Calculated properties

Compound, Case, Method, Remark, "Base-10 logarithm of the per-site net rate in s⁻¹ at 250 °C, assuming no competing reactions", "Base-10 logarithm of the per-site net rate in s⁻¹ at 400 °C, assuming no competing reactions", "Base-10 logarithm of the per-site net rate in s⁻¹ at 550 °C, assuming no competing reactions"
amorphous HfO2 surface bearing 6.7 OH groups per nm², "reaction O-[C4H12NSi]* + MoCl5 → O-MoCl4* + [C4H12NSi]Cl at a full inhibitor layer of bis(dimethylamino)dimethylsilane (bound by SiMe2(NMe2)2 + H* → SiC4H12N* + C2H7N; 1.7 per nm²), less one molecule per cell,, 1.19 nm² supercell, gas pressure 10 Pa", transition-state theory on HSE06-D3(BJ)//r2SCAN+rVV10, not checked against measurements; its electronic state is in doubt; one patch of a glass that a learned potential made; with estimated vibrations, 0.1, -0.4, -0.7